| Crystal | Space group | Method | Remark | Mean atomic volume [Å^3/atom] |
|---|---|---|---|---|
| FeV4TaO12 | Cmmm | DFT-PBE | not the ground state | 10.4 |